Calculated properties

| Compound | System | Functional | Remark | Result |
|---|---|---|---|---|
| OH-terminated α-cristobalite SiO$_{2}$(101) bearing 4.9 single Si–OH groups per square nanometer | surface O atom (bonded to Si, and to Ga of the adsorbate; 0.3 Å below the adsorbate-free surface's top heavy atom) beside the adsorbed product of the step O-GaEt2* + O3 → O-GaEt(OOOEt)* (earlier: GaEt3 binds at O-H and loses Et as C2H6), at a coverage of 0.61/nm² | r²SCAN ΔSCF on r²SCAN+rVV10 geometries | its lab check passed, but had no case like this; the product may have lower forms | O 1s core-level binding energy (CLBE, from the surface's pre-adsorption vacuum level, aligned to one measured peak) 536.53 eV; O 1s CLS relative to the substrate component -1.44 eV; initial-state O 1s chemical shift referenced to the substrate signal -1.00 eV; core-hole screening contribution to the O 1s BE shift relative to the substrate signal -0.44 eV |
| monoclinic HfO$_{2}$ ($\bar{1}$11) surface after fluorination (18.3 × 10¹⁴ F atoms/cm²) | F atom (bonded to C; one of 6 alike) of intact adsorbed hexafluoroacetylacetone (enol), at a coverage of 0.76/nm² | r²SCAN ΔSCF on r²SCAN+rVV10 geometries | not checked against measurements; the surface is metastable, as it has a lower form; a bond of the surface opens | core-level F 1s binding-energy shift relative to F bonded to C in gaseous Hhfac, a mean over 6 such atoms -0.10 eV; initial-state part of the F 1s shift (relative to F bonded to C in gaseous Hhfac, a mean over 6 such atoms) 0.70 eV; final-state (screening) part of the F 1s shift (relative to F bonded to C in gaseous Hhfac, a mean over 6 such atoms) -0.80 eV |